DFT (r2SCAN) run on Ti3SiC2 MAX phase, at 600 kelvin finished: 50% thermal conductivity accumulation frequency = 106 cm⁻¹, 90% thermal conductivity accumulation frequency = 291 cm⁻¹
r2SCAN+U run on CaTi2O4-type MgCr2O4, at 300 kelvin finished: 50% thermal conductivity accumulation frequency = 99 cm⁻¹, 90% thermal conductivity accumulation frequency = 291 cm⁻¹
DFT (r2SCAN) run on CuRuTeO6 (space group No. 15), at 600 kelvin finished: 50% thermal conductivity accumulation frequency = 67 cm⁻¹, 90% thermal conductivity accumulation frequency = 240 cm⁻¹
r2SCAN+rVV10 run on MgMnGa4Se8 (space group No. 81), at 600 kelvin finished: 50% thermal conductivity accumulation frequency = 35 cm⁻¹, 90% thermal conductivity accumulation frequency = 74 cm⁻¹
DFT (r2SCAN) run on BaLaON (space group No. 29), at 300 kelvin finished: 50% thermal conductivity accumulation frequency = 49 cm⁻¹, 90% thermal conductivity accumulation frequency = 110 cm⁻¹
DFT (r2SCAN) run on BaPr2CoS5 (space group No. 140), at 300 kelvin finished: 50% thermal conductivity accumulation frequency = 41 cm⁻¹, 90% thermal conductivity accumulation frequency = 135 cm⁻¹
r2SCAN+rVV10 run on ordered Cd0.2Zn0.8Te (space group No. 156), at 300 kelvin finished: 50% thermal conductivity accumulation frequency = 32 cm⁻¹, 90% thermal conductivity accumulation frequency = 79 cm⁻¹
DFT (r2SCAN) run on Ag2FeGeSe4 (space group No. 31), at 300 kelvin finished: 50% thermal conductivity accumulation frequency = 22 cm⁻¹, 90% thermal conductivity accumulation frequency = 78 cm⁻¹
DFT (r2SCAN) run on AgMgPO4 (space group No. 82), at 300 kelvin finished: 50% thermal conductivity accumulation frequency = 36 cm⁻¹, 90% thermal conductivity accumulation frequency = 201 cm⁻¹
DFT (r2SCAN) run on CdSiN2 (space group No. 122), at 300 kelvin finished: 50% thermal conductivity accumulation frequency = 62 cm⁻¹, 90% thermal conductivity accumulation frequency = 246 cm⁻¹
DFT (r2SCAN) run on AgZn2InS4 (space group I-42m), at 300 K finished: 50% thermal conductivity accumulation frequency = 35 cm⁻¹, 90% thermal conductivity accumulation frequency = 112 cm⁻¹
DFT (r2SCAN) run on LaMg2VN4 (space group No. 31), at 600 kelvin finished: 50% thermal conductivity accumulation frequency = 59 cm⁻¹, 90% thermal conductivity accumulation frequency = 264 cm⁻¹